Simulation summary

formula & symmetry & theory & number of electrons in occupied 5p states per Sn atom & occupied Sn 5p band center relative to the Fermi level [eV] \\
\hline
Sr$_2$ScIr$_4$Sn$_3$ & P$\bar{4}$m2, No. 115 & r2SCAN & 2.9 & -3.42 \\